Calculated properties

When Ba2Te7O16 (P1) is calculated with HSE, the computed electronic band gap is 4.1 eV.
We ran Boltzmann equation in r²SCAN+U on tetragonal CaCuO2 (P4/mmm, no. 123) (remark: without scattering by spins) and found that its ratio of maximum to minimum directional lattice thermal conductivity at 300 K from the Boltzmann transport equation with r2SCAN+U is 1.49, its κ_lat along the lowest-conductivity axis (T = 300 K, BTE, r²SCAN+U) is 7.58 W/mK and its average lattice thermal conductivity at 300 K (r2SCAN+U) is 10.06 W/mK.
We ran r²SCAN+rVV10 on a (310) slab of cubic Bi3In4 (I-43d, no. 220) and found that its surface energy σ is 0.5 J m⁻².
When orthorhombic AsRuSb (Pmn21, no. 31) is calculated with r²SCAN+rVV10, the elastic shear modulus is 102 GPa and the Young's modulus of elasticity is 249 GPa.
When monoclinic Ga2HfO5 (C2/m, no. 12) is calculated with HSE, the computed electronic band gap is 5.0 eV.
When orthorhombic Br3O3Ta2 (Pmmm, no. 47) is calculated with HSE, the computed minimum direct band gap is 1.78 eV, the mass density is 5.13 g cm⁻³ and the ΔE vs. competing phases is 6 meV per atom.
When rhombohedral O8Pt3Ti (R-3m, no. 166) is calculated with optB86b-vdW, the computed minimum direct band gap is 1.08 eV.
When rhombohedral Pt2S6Si (R-3, no. 148) is calculated with Boltzmann equation in r²SCAN+rVV10, the proportion of κL due to wave-like phonon tunnelling at 300 K (Boltzmann equation, r2SCAN) is 0.24 %, the average phonon linewidth-to-frequency ratio at 300 K from the Boltzmann transport equation with r2SCAN is 0.36 % and the mean phonon thermal conductivity κph at 300 K calculated using r2SCAN with van der Waals corrections is 40.4 W/mK.
We ran r²SCAN on a (20-21) slab of hcp cobalt metal (P63/mmc, no. 194) and found that its surface energy σ is 2.5 J m⁻². In the lab, Co (β (HCP), P63/mmc) shows a mean surface energy of 2.1 J/m².
We ran HSE on TiGe7O16 (Cmmm) (temperature: 300) and found that its HSE06 κph(300 K) along the crystallographic c axis from the Peierls–Boltzmann equation is 43.75 W/mK.
We ran r²SCAN on WSi2 (Cccm) and found that its mass density is 9.91 g cm⁻³, its ΔE vs. competing phases is 19 meV per atom, its E_coh is 6.06 eV per atom and its electronic density of states at the Fermi level N(EF) is 0.04 per eV per atom. In the lab, WSi2 (C11b, I4/mmm) shows a density of 9870 kg/m³.
We ran r²SCAN on Ta4Be2C5 (P-3m1) and found that its root-mean-square Fermi speed ⟨v_F²⟩^(1/2) is 6.93 10⁵ m/s, its plasma energy along the a direction is 5.86 eV, its ωp (E ∥ b) is 5.86 eV and its Drude plasma frequency for E ∥ c is 2.78 eV.
We ran r²SCAN on Pb2Hf7O16 (R-3) and found that its εs is 30.
When a (100) slab of tetragonal Cs2GePb (I41cd, no. 110) is calculated with r²SCAN, the surface energy σ is 0.2 J m⁻².
When monoclinic SeSiTe (P21/c, no. 14) is calculated with HSE, the computed electronic band gap is 2.1 eV.
We ran a learned potential on orthorhombic B6TaV3 (Amm2, no. 38) (pair: Ta V) and found that its lowest energy to swap two atoms with a machine-learned force field (MLFF-optimized cells, not reoptimized by DFT) is -0.12 eV and its ΔE of the lowest-energy other atomic arrangement vs. the reference crystal by machine-learning force field (minimal cells, or any cell if clearly more stable than the reference, MLFF-relaxed and not DFT-relaxed) is -20 meV per atom.
When stannite CuGaS4Zn2 is calculated with HSE, the computed electronic band gap is 2.6 eV.
When KVCl6 (R-3) is calculated with r²SCAN+rVV10, the net magnetic moment μ is 0.0 μB per atom.
When Cu2O3 (I-4m2) is calculated with HSE, the computed minimum direct band gap is 1.29 eV.
We ran Boltzmann equation in r²SCAN on orthorhombic As2Be8GeSe7Si2 (Pmn21, no. 31) and found that its proportion of κL due to wave-like phonon tunnelling at 300 K (Boltzmann equation, r2SCAN) is 1.05 %, its average phonon linewidth-to-frequency ratio at 300 K from the Boltzmann transport equation with r2SCAN is 0.25 % and its Tr(κL)/3 (r2SCAN, T = 300 K) is 46.5 W/mK.
When rhombohedral Ca3GeSe4 (R-3m, no. 166) is calculated with r²SCAN+rVV10, the volume is 25 Å^3/atom.
We ran AMSET without the carriers' screening of phonons (r²SCAN's bands fitted to HSE06's, with spin-orbit coupling) on orthorhombic HfPb2Se4 (Pbam, no. 55) (temperature: 900, bands: hse06, carriers: electrons, doping: 19) and found that its μn at 900 K from AMSET is 3 cm²/(V s), its AMSET electron mobility along the second-best axis at 900 K is 3 cm²/(V s), its POP share of the total electron scattering rate at 900 K (pure crystal) is 97 %, its electron POP scattering rate at 900 K (undoped crystal) is 496.9 per ps, its μe (n = 10¹⁹ cm⁻³, 900 K, AMSET) is 3 cm²/(V s) and its electrical conductivity σ calculated with AMSET for 10¹⁹ cm⁻³ electron doping at 900 K is 5 S/cm.
We ran HSE06, with r²SCAN's spin-orbit correction on orthorhombic CdS3Se3Zn5 (Pmc21, no. 26) and found that its computed photodiode Eg is 2.47 eV.
When hexagonal AlB4Dy (P6/mmm, no. 191) is calculated with r²SCAN, the room-temperature resistivity is 14 uOhm cm.